First-principles data

Q: What does BLYP give for CoPd2(001) (Immm) (thickness t = 16.2 Å)?
A: The workfunction is 4.20 eV.

Task: estimate the r²SCAN result for Au5Ag2In6Sb2 (P1).
Answer: mean density of states in a window of roughly ±0.4 eV centred on E_F 0.299 states/eV per atom